Computed values

At the PBEsol level, a (100) surface slab of Ti3PdAl2 (t_film ≈ 10 Å, surface ∥ parent {110}_tet, In replacing the outermost Al) shows a work function of 4.25 eV.